Calculated properties

Compound; Space group; Theory; Result
C4H4N2OS; P21/c, no. 14; r²SCAN+rVV10; "mean C Bader volume 8.2 Å^3; mean H Bader volume 4.3 Å^3; mean O Bader volume 17.4 Å^3; mean N Bader volume 13.3 Å^3; mean S Bader volume 32.0 Å^3"
Np3 P4; I-43d, no. 220; r2SCAN; "magnitude of m_s(Np) with SOC 2.84 Bohr magnetons; magnitude of m_s(P) with SOC 0.17 Bohr magnetons; spin contribution to the total magnetic moment with SOC 8.61 μB per formula unit"
Br6 Na2 Os1; P21/c, no. 14; r²SCAN+rVV10 shifted to the HSE06 gap; "static refractive index n(0) 2.25; electronic dielectric constant 5.06; RI at 589 nm 2.21; double refraction at long wavelengths 0.042; birefringence Δn at 589 nm 0.399; direct-transition absorption onset at α = 1 × 10⁴ cm⁻¹ 1.55 eV"
Ga1 Nb6 Sb1; Pm-3, no. 200; r2SCAN; "mean Nb Bader volume 17.0 Å^3; mean Ga Bader volume 18.1 Å^3; mean Sb Bader volume 22.7 Å^3"